formula & symmetry & system & measured & theory & result \\
\hline
LiReGa$_{2}$ intermetallic & Fm$\bar{3}$m & - & - & r2SCAN & average volume per atom 14.0 Å³/atom \\
potassium lanthanum protactinium oxide (KLa$_{2}$PaO$_{6}$) & P$\bar{3}$m1 & temperature: 300 & - & PBEsol & four-phonon scattering fraction for heat-carrying phonons at 300 K (BTE, PBEsol) 9 %; PBEsol BTE phonon MFP at 50% thermal conductivity accumulation at 300 K 13.5 nm \\
Zr2SnC MAX phase & P63/mmc & - & - & r2SCAN & resistivity ρ at 300 K 17.1 μΩ·cm \\
tin(II) oxide & P2$_{1}$/c & - & SnO (P4/nmm): density = 6.45 g/cm³ (given as specific gravity), cohesive energy = 837.1 kJ/mol (atomisation enthalpy at 298 K) & r2SCAN & ρ$_{calc}$ 5.46 g/cc; signed distance to the hull of all other phases (positive above) 44 meV per atom; E$_{coh}$ 4.41 eV/atom \\